Simulation summary

Compound, Functional, Remark, Result
crystalline Y on amorphous HfO2 with 4.5 O/nm² between them, r2SCAN, a learned potential made the glass; this method failed its lab check, "effective gate work function φm,eff 3.358 eV"
MgZr on amorphous HfO2, r2SCAN, a learned potential made the glass; this method failed a lab check: effective work function on HfO₂, "effective gate work function φm,eff 3.327 eV"
Cd3Bi on amorphous HfO2, r2SCAN, a learned potential made the glass; this method failed a lab check: effective work function on HfO₂, "effective gate work function φm,eff 3.946 eV"
crystalline TiW on amorphous HfO2, r2SCAN, a learned potential made the glass; this method failed its lab check, "effective gate work function φm,eff 3.726 eV"
MnSb on amorphous Al2O3, r2SCAN, a learned potential made the glass; this method failed a lab check: effective work function on HfO₂, "effective gate work function φm,eff 4.810 eV"
"largely disordered Lu on amorphous HfO2, with 2 interfacial O atoms per nm²", r2SCAN, a learned potential made the glass; this method failed its lab check, "effective gate work function φm,eff 3.378 eV"
HfNb on amorphous HfO2, r2SCAN, a learned potential made the glass; this method failed a lab check: effective work function on HfO₂, "effective gate work function φm,eff 3.570 eV"
largely disordered Lu3Ca on amorphous HfO2, r2SCAN, a learned potential made the glass; this method failed its lab check, "effective gate work function φm,eff 3.354 eV"
"largely disordered Sr3V on amorphous HfO2, with 2 interfacial O atoms per nm²", r2SCAN, a learned potential made the glass; this method failed its lab check, "effective gate work function φm,eff 3.377 eV"
"crystalline Mo3Ru on amorphous HfO2, with 4.5 interfacial O atoms per nm²", r2SCAN, a learned potential made the glass; this method failed its lab check, "effective gate work function φm,eff 4.551 eV"
"crystalline Ta3VN4 on amorphous ZrO2, with 4.5 interfacial O atoms per nm²", r2SCAN, a learned potential made the glass; this method failed its lab check, "effective gate work function φm,eff 4.516 eV"
Ta3Nb on amorphous SiO2, r2SCAN, a learned potential made the glass, "effective gate work function φm,eff 4.018 eV; vacuum work function of the electrode cleaved from the insulator 3.829 eV; unrelaxed Wad 2.724 J m-2"